Simulation summary

We ran HISS on Sr3Ru2O7 in I4/mmm (-1% biaxial strain in the (110) plane) and found that its largest spin moment on one atom is 1.302 μB.

We ran vdW-DF2 on ScCo<sub>3</sub>B<sub>2</sub> in No. 191 and found that its energy of formation is -0.44 eV per atom.

When Sr2ZrPbO6 in Pmma is calculated with DFT-HSE06, the volume is 14.2 Å³ per atom.

When KAg<sub>3</sub>ZrSe<sub>2</sub>S<sub>2</sub> in No. 35 (+3% biaxial strain in (001), no Poisson relaxation) is calculated with r²SCAN0, the theoretical smallest direct gap is 3.829 eV.

When PrSCl in No. 129 is calculated with DFT-PBEsol, the energy of formation is -2.11 eV per atom.

When AgCuSe<sub>6</sub> in No. 12 ((100) biaxial strain, ε = -1%) is calculated with r²SCAN+rVV10, the lattice constant a is 14.74 Å, the lattice constant b is 3.720 Å, the lattice constant c is 7.150 Å, the density is 5.528 g/cm³, the mean distance to the nearest neighbour is 2.377 Å and the shortest distance from Ag to its first shell of neighbours is 2.636 Å.

We ran rev-vdW-DF2 on VSeS in No. 6 (spin-unpolarized) and found that its density of states within about 0.4 eV of the Fermi level is 0.701 states/eV per atom and its energy relative to the ferromagnetic start is 3.39 meV per V atom.

We ran DFT-PBEsol on IrSiP in Pmn21 (+0.75% biaxial strain in the (010) plane) and found that its theoretical band gap is 0.00 eV.

We ran DFT-PBEsol on BeZn3S4 in P-43m and found that its volume is 17.9 Å³ per atom.

We ran PET-MAD-S 1.6 (machine-learned potential) on TaMoSi<sub>2</sub>C<sub>4</sub> in No. 156 (P3m1-type order, 40% pairs of dissimilar atoms) and found that its energy relative to the P3m1 order with 20% unlike pairs is 96.50 meV/atom.

We ran DFT-HSE06 on ordered YTa<sub>0.5</sub>Nb<sub>0.5</sub>N<sub>2</sub>O in No. 6 (remark: doubtful) and found that its mean electron mass is 1.08 electron masses.

We ran DFT-PBEsol on ordered Ba<sub>0.25</sub>Ca<sub>0.75</sub>S in No. 65 (cell parameters taken from SrCa<sub>3</sub>S<sub>4</sub>) and found that its theoretical band gap is 1.80 eV.

We ran rev-vdW-DF2 on AgCu<sub>2</sub>Bi<sub>4</sub> in No. 166 and found that its density of states within about 0.2 eV of the Fermi level is 0.459 states/eV per atom.

We ran DFT-r2SCAN on SrMg3PbN4 in P1 (P1 order with 46% unlike pairs) (remark: doubtful: a label or description may not fit the structure that was computed) and found that its energy relative to the Cm order with 46% unlike pairs is 8.617 meV/atom.

We ran HSE03 on U<sub>2</sub>N<sub>2</sub>Se in No. 164 and found that its theoretical band gap is 0.00 eV.

When Ni4Pt4Cu in I4/mmm (+3% biaxial strain in the (110) plane) is calculated with EAM (force field), the volume is 12.5 Å³ per atom.